First-principles data

bare Cu(111) versus amorphous SiO2 with 4.1 OH per nm², initial uptake of tetrakis(tert-butoxo)hafnium after the inhibitor bis(dimethylamino)dimethylsilane (100 Pa; a full layer wherever it stays), precursor at 10 Pa by transition-state theory on optB88-vdW//r2SCAN+rVV10 (no better than guessing on published processes) (remark: r2SCAN+rVV10 missed its lab check on sticking probabilities; first steps on ideal surfaces, not a film's selectivity; one patch of a glass that a learned potential made; the slab has a lower form; this approach missed its lab check on selectivity; uptake on SiO2 may be too high) -> log10 of the ratio of the uptake rate on Cu(111) to that on SiO2 at 150 °C 13.2